Simulation summary

We ran r²SCAN+U+rVV10 on Al₂MnBr₂Cl₆ [#12] and found that its principal EFG component Vzz at the Mn site is -1.65 ×10²¹ V/m², its Mn quadrupolar asymmetry parameter ηQ is 0.53, its magnitude of the Mn quadrupole coupling constant is 13.2 MHz, its maximum manganese nuclear quadrupole resonance (NQR) frequency is 3.77 MHz, its principal EFG component Vzz at the Al site is -1.85 ×10²¹ V/m² and its Al quadrupolar asymmetry parameter ηQ is 0.31.

When Y₂Sr₂Ge₂O [#139] is calculated with r²SCAN, the principal EFG component Vzz at the Ge site is -2.52 ×10²¹ V/m², the Ge quadrupolar asymmetry parameter ηQ is 0.00, the magnitude of the Ge quadrupole coupling constant is 11.9 MHz, the maximum germanium nuclear quadrupole resonance (NQR) frequency is 1.99 MHz, the principal EFG component Vzz at the O site is 1.61 ×10²¹ V/m² and the O quadrupolar asymmetry parameter ηQ is 0.00.

When C₁₃H₁₆FNO [#4] is calculated with r²SCAN+rVV10, the principal EFG component Vzz at the O site is -14.4 ×10²¹ V/m², the O quadrupolar asymmetry parameter ηQ is 0.40, the magnitude of the O quadrupole coupling constant is 8.93 MHz, the maximum oxygen nuclear quadrupole resonance (NQR) frequency is 2.60 MHz, the principal EFG component Vzz at the N site is -7.04 ×10²¹ V/m² and the N quadrupolar asymmetry parameter ηQ is 0.25.

When InHf₆N [#148] is calculated with r²SCAN, the principal EFG component Vzz at the Hf site is 15.6 ×10²¹ V/m², the Hf quadrupolar asymmetry parameter ηQ is 0.87, the magnitude of the Hf quadrupole coupling constant is 1273 MHz, the maximum hafnium nuclear quadrupole resonance (NQR) frequency is 251 MHz, the principal EFG component Vzz at the In site is 3.92 ×10²¹ V/m² and the In quadrupolar asymmetry parameter ηQ is 0.00.

When USc₃K₄S₈ [#166] is calculated with r²SCAN, the principal EFG component Vzz at the Sc site is 0.92 ×10²¹ V/m², the Sc quadrupolar asymmetry parameter ηQ is 0.65, the magnitude of the Sc quadrupole coupling constant is 4.88 MHz and the maximum scandium nuclear quadrupole resonance (NQR) frequency is 0.999 MHz.

When Fe₈VSc₃ [#160] is calculated with r²SCAN, the principal EFG component Vzz at the V site is -0.43 ×10²¹ V/m², the V quadrupolar asymmetry parameter ηQ is 0.00, the magnitude of the V quadrupole coupling constant is 0.543 MHz and the maximum vanadium nuclear quadrupole resonance (NQR) frequency is 0.116 MHz.

When Fr2KVF6 [R-3m] is calculated with r²SCAN+U, the principal EFG component Vzz at the Fr site is 1.45 ×10²¹ V/m², the Fr quadrupolar asymmetry parameter ηQ is 0.00, the principal EFG component Vzz at the K site is -0.041 ×10²¹ V/m², the K quadrupolar asymmetry parameter ηQ is 0.00, the magnitude of the K quadrupole coupling constant is 0.060 MHz and the maximum potassium nuclear quadrupole resonance (NQR) frequency is 0.030 MHz.

We ran r²SCAN+rVV10 on C₂₀H₂₀AgF₆N₄Sb [#82] and found that its principal EFG component Vzz at the N site is -7.75 ×10²¹ V/m², its N quadrupolar asymmetry parameter ηQ is 0.30, its magnitude of the N quadrupole coupling constant is 3.83 MHz and its maximum nitrogen nuclear quadrupole resonance (NQR) frequency is 3.16 MHz.

When TiHfK₂O₅ [#36] is calculated with r²SCAN, the principal EFG component Vzz at the Hf site is 20.3 ×10²¹ V/m², the Hf quadrupolar asymmetry parameter ηQ is 0.89, the magnitude of the Hf quadrupole coupling constant is 1651 MHz, the maximum hafnium nuclear quadrupole resonance (NQR) frequency is 324 MHz, the principal EFG component Vzz at the Ti site is -2.89 ×10²¹ V/m² and the Ti quadrupolar asymmetry parameter ηQ is 0.71.

When YNiRu2C [P4/mmm] is calculated with r²SCAN, the principal EFG component Vzz at the Y site is -2.20 ×10²¹ V/m², the Y quadrupolar asymmetry parameter ηQ is 0.00, the principal EFG component Vzz at the Ni site is 4.16 ×10²¹ V/m², the Ni quadrupolar asymmetry parameter ηQ is 0.00, the magnitude of the Ni quadrupole coupling constant is 16.3 MHz and the maximum nickel nuclear quadrupole resonance (NQR) frequency is 8.14 MHz.

When PtNiSr [#194] is calculated with r²SCAN, the principal EFG component Vzz at the Sr site is -6.45 ×10²¹ V/m², the Sr quadrupolar asymmetry parameter ηQ is 0.00, the magnitude of the Sr quadrupole coupling constant is 47.6 MHz, the maximum strontium nuclear quadrupole resonance (NQR) frequency is 7.93 MHz, the principal EFG component Vzz at the Ni site is -7.11 ×10²¹ V/m² and the Ni quadrupolar asymmetry parameter ηQ is 0.00.

We ran r²SCAN+rVV10 on YLaK₂Te₄ [#10] and found that its principal EFG component Vzz at the La site is 1.77 ×10²¹ V/m², its La quadrupolar asymmetry parameter ηQ is 0.57, its magnitude of the La quadrupole coupling constant is 8.81 MHz, its maximum lanthanum nuclear quadrupole resonance (NQR) frequency is 1.82 MHz, its principal EFG component Vzz at the Y site is 0.63 ×10²¹ V/m² and its Y quadrupolar asymmetry parameter ηQ is 0.36.

We ran r²SCAN on Hf₄C₂AsTe [#187] and found that its principal EFG component Vzz at the Te site is 14.2 ×10²¹ V/m² and its Te quadrupolar asymmetry parameter ηQ is 0.00.

We ran r²SCAN+rVV10 on InGe₆Se₈ [#148] and found that its principal EFG component Vzz at the In site is 2.48 ×10²¹ V/m², its In quadrupolar asymmetry parameter ηQ is 0.00, its magnitude of the In quadrupole coupling constant is 46.4 MHz, its maximum indium nuclear quadrupole resonance (NQR) frequency is 7.73 MHz, its principal EFG component Vzz at the Ge site is -5.85 ×10²¹ V/m² and its Ge quadrupolar asymmetry parameter ηQ is 0.45.

We ran r²SCAN on Ti4CrRh3 [P4/mmm] and found that its principal EFG component Vzz at the Cr site is 4.07 ×10²¹ V/m², its Cr quadrupolar asymmetry parameter ηQ is 0.00, its magnitude of the Cr quadrupole coupling constant is 14.8 MHz and its maximum chromium nuclear quadrupole resonance (NQR) frequency is 7.38 MHz.

When Sn₂Rh₂Ba [#129] is calculated with r²SCAN, the principal EFG component Vzz at the Ba site is 1.33 ×10²¹ V/m², the Ba quadrupolar asymmetry parameter ηQ is 0.00, the magnitude of the Ba quadrupole coupling constant is 7.57 MHz and the maximum barium nuclear quadrupole resonance (NQR) frequency is 3.78 MHz.

When V8Mn2Co [C2/m] is calculated with r²SCAN, the principal EFG component Vzz at the Mn site is 0.77 ×10²¹ V/m², the Mn quadrupolar asymmetry parameter ηQ is 0.83, the magnitude of the Mn quadrupole coupling constant is 6.14 MHz, the maximum manganese nuclear quadrupole resonance (NQR) frequency is 1.67 MHz, the principal EFG component Vzz at the Co site is 1.39 ×10²¹ V/m² and the Co quadrupolar asymmetry parameter ηQ is 0.29.

We ran r²SCAN on SnIn₄Mg₅ [#123] and found that its principal EFG component Vzz at the Sn site is -9.86 ×10²¹ V/m² and its Sn quadrupolar asymmetry parameter ηQ is 0.00.

When Cd₂TlNaO₄ [#139] is calculated with r²SCAN, the principal EFG component Vzz at the Na site is 1.14 ×10²¹ V/m², the Na quadrupolar asymmetry parameter ηQ is 0.00, the magnitude of the Na quadrupole coupling constant is 2.86 MHz, the maximum sodium nuclear quadrupole resonance (NQR) frequency is 1.43 MHz, the principal EFG component Vzz at the Tl site is -20.8 ×10²¹ V/m² and the Tl quadrupolar asymmetry parameter ηQ is 0.00.

When Y₈Ge₃SeS₄ [#166] is calculated with r²SCAN, the principal EFG component Vzz at the Ge site is 0.72 ×10²¹ V/m², the Ge quadrupolar asymmetry parameter ηQ is 0.88, the magnitude of the Ge quadrupole coupling constant is 3.41 MHz, the maximum germanium nuclear quadrupole resonance (NQR) frequency is 0.531 MHz, the principal EFG component Vzz at the Se site is 3.23 ×10²¹ V/m² and the Se quadrupolar asymmetry parameter ηQ is 0.00.

When GaZn₃Ag₄Ca₂ [#115] is calculated with r²SCAN, the principal EFG component Vzz at the Ca site is 1.11 ×10²¹ V/m², the Ca quadrupolar asymmetry parameter ηQ is 0.23, the magnitude of the Ca quadrupole coupling constant is 1.09 MHz, the maximum calcium nuclear quadrupole resonance (NQR) frequency is 0.233 MHz, the principal EFG component Vzz at the Ga site is -4.56 ×10²¹ V/m² and the Ga quadrupolar asymmetry parameter ηQ is 0.00.

When CeCa₂N₂ [#166] is calculated with r²SCAN+rVV10, the principal EFG component Vzz at the Ca site is -1.48 ×10²¹ V/m², the Ca quadrupolar asymmetry parameter ηQ is 0.00, the magnitude of the Ca quadrupole coupling constant is 1.46 MHz, the maximum calcium nuclear quadrupole resonance (NQR) frequency is 0.312 MHz, the principal EFG component Vzz at the N site is 0.60 ×10²¹ V/m² and the N quadrupolar asymmetry parameter ηQ is 0.00.

When CeCsTeSe [#164] is calculated with r²SCAN+rVV10, the principal EFG component Vzz at the Se site is -0.64 ×10²¹ V/m² and the Se quadrupolar asymmetry parameter ηQ is 0.02.

When Ta2Ru3 [I4/mmm] is calculated with r²SCAN, the principal EFG component Vzz at the Ta site is 7.75 ×10²¹ V/m², the Ta quadrupolar asymmetry parameter ηQ is 0.00, the magnitude of the Ta quadrupole coupling constant is 594 MHz and the maximum tantalum nuclear quadrupole resonance (NQR) frequency is 127 MHz.